{"formula": "film of Mg(10-10) [P6_3/mmc] on HfO2(010) [Pbca]", "xc": "r²SCAN+rVV10", "shortest interfacial contact distance [angstrom]": 1.97}